First-principles data

compound	symmetry	case	functional	highest power factor normalised by the relaxation time at 300 K [×10¹⁰ W/(m K² s)]	highest power factor normalised by the relaxation time at 600 K [×10¹⁰ W/(m K² s)]	highest power factor normalised by the relaxation time at 900 K [×10¹⁰ W/(m K² s)]
InO	I4/mmm	holes	HSE06 with spin–orbit coupling	16	35	53